Simulation summary

According to HSE06-D3(BJ)//r2SCAN+rVV10 with a ωB97M-V cluster correction, the etch step (*O)GeF3 + H2O(g) → *OH + GeF3(OH)(g) (H2O breaking the last Ge-O back bond; once the site has reacted with 2 HF; Ge in place of the reacting Si atom; the site also has a dative bond to *OH) on (101) surface of α-cristobalite SiO2 with a single-silanol density of 4.9 nm⁻² (lateral cell size: 1.63 nm²) (remark: r2SCAN+rVV10 missed its lab check on barriers) has an activation energy from the adsorbed state of 1.17 eV, a ΔE‡ measured from the separated reactants of 0.33 eV, a reverse barrier from the adsorbed products of 0.95 eV and an overall barrier height (greatest energy of any state above any preceding one, desorption steps included) of 1.17 eV. At the rev-vdW-DF2//r2SCAN+rVV10 level, the reaction N-H* + Si2Cl6 → N-SiCl3* + SiHCl3 (first ligand exchange; SiCl3 = trichlorosilyl) on β-Si3N4(0001) with mixed NH2 (6.0 per nm²) and NH (6.0 per nm²) termination (1.50 nm² simulation cell) (remark: r2SCAN+rVV10 missed its lab check on barriers; a higher saddle may lie on the way; other bonds change too) shows an activation energy from the adsorbed state of 1.23 eV and an overall kinetic barrier for reaction and desorption (largest cumulative climb between any state and a later one) of 1.23 eV. At the rev-vdW-DF2//r2SCAN+rVV10 level, the reaction O-H* + Hf(OMe)4 → O-Hf(OMe)3* + MeOH (first ligand exchange) on hydroxylated monoclinic HfO2(-111) with 2.3×10¹⁴ cm⁻² terminal and 2.3×10¹⁴ cm⁻² bridging OH groups (1.31 nm² simulation cell) (remark: r2SCAN+rVV10 missed its lab check on barriers; a higher saddle may lie on the way) shows an activation energy from the adsorbed state of 0.76 eV, an apparent barrier referenced to separated reactants of -2.76 eV, a reverse barrier from the adsorbed products of 0.21 eV and an overall kinetic barrier for reaction and desorption (largest cumulative climb between any state and a later one) of 1.42 eV. At the rev-vdW-DF2//r2SCAN+rVV10 level, the reaction O-H* + SiMe3(NEt2) → O-SiMe3* + HNEt2 (first ligand exchange) on hydroxylated (0001) surface of α-Al2O3 with a bridging OH density of 15.3 nm⁻² (1.37 nm² simulation cell) (remark: r2SCAN+rVV10 missed its lab check on barriers) shows an activation energy from the adsorbed state of 2.08 eV, an apparent barrier referenced to separated reactants of 1.37 eV, a reverse barrier from the adsorbed products of 2.25 eV and an overall kinetic barrier for reaction and desorption (largest cumulative climb between any state and a later one) of 2.08 eV.